KAgO$_{2}$ [C2/c], under biaxial strain of +0.5% in the (001) plane | DD-r2SCANH | calculated electronic band gap 4.00 eV
Sr$_{2}$AlO$_{4}$ [I4/mmm] | DFT (LDA) (remark: doubtful: the average over energy may be far from the value at the Fermi level itself, and can even change the other way) | near-Fermi-level density of states (DOS, window half-width ≈ 0.2 eV) 1.032 states/eV per atom
Ca$_{2}$InPN$_{4}$ [Pmn2$_{1}$] | DFT-PBEsol | effective mass of electrons 0.28 m0
CdPbGeO4 [Pmc21] | DFT-r2SCAN | calculated electronic band gap 0.00 eV
InAl$_{4}$Sb$_{4}$P [Cm] | DFT-PBEsol (remark: doubtful) | direction-averaged optical dielectric constant 12.50 | long-wavelength refractive index n$_{∞}$ averaged over polarisation directions 3.535
Li$_{2}$PbSe$_{2}$ [P$\bar{3}$m1] | DFT-PBEsol | Debye temperature Θ$_{D}$ from the average sound velocity 243.4 K
AuGaSe2 [P42/m], +2% biaxial strain in the (110) plane | DFT-HSE06 | calculated electronic band gap 3.28 eV
ordered MgSe$_{0.8}$Te$_{0.2}$ [R3m] | GW (G0W0 from r2SCAN) | calculated smallest direct gap 3.149 eV
RbYIn2F6 [R3], at 6 GPa | PET-OMat-S (machine-learned potential) | minimum optical phonon frequency ω$_{min}$ at the Γ point (imaginary modes negative) 55.37 cm⁻¹
ordered Hf$_{0.5}$Ti$_{0.5}$Te$_{2}$ [P2/m] | optB88-vdW | incompressibility 30 GPa
ordered Cs$_{0.2}$K$_{0.8}$Cl [Immm], cell parameters taken from CsRb$_{4}$Cl$_{5}$ | DFT-r2SCAN | mean nearest-neighbour distance 3.261 Å | average distance from the K site to its 6 nearest neighbors 3.319 Å
Ge$_{3}$H$_{12}$GaN [R3m] | rVV10 (remark: without LO-TO splitting) | highest-frequency Γ mode without LO–TO splitting 2120 cm⁻¹